When [Fe(C₂H₇NO)₂(H₂O)₂]²⁺(aq) (octahedral, quintet, ligand bound by 2 alcohol OH and 2 amine N, protonated at coordinated alcohol O ×2; ligand, in any protonation state: ethanolamine) is calculated with B3LYP-D4/C-PCM with no outer waters, the minimum Fe–N_amine distance is 2.168 Å, the longest Fe–amine N bond length is 2.177 Å, the shortest bond length from Fe to the ligand's alcohol OH is 2.197 Å, the longest bond length from Fe to the ligand's alcohol OH is 2.249 Å, the distance from Fe to the nearest coordinated water oxygen is 2.149 Å and the longest Fe–O(H2O) bond is 2.167 Å.